DFT results

| Crystal | Space group | System | Functional | Result |
|---|---|---|---|---|
| Pt13Ni3 | Amm2 | neutral vacancy on the Pt sublattice (V_Pt) (site 6 of 7), 32-atom simulation cell | PBEsol | average displacement of first-nearest-neighbor atoms away from the defect site -0.056 angstrom; maximum change in position of a host atom 0.097 angstrom |
| CaCo2SiGe | I4mm | In dopant on a Ge site (In_Ge), 11.1% In substitution | PBEsol | electronic density of states near the Fermi level (within about 0.4 eV) 0.528 states/eV per atom |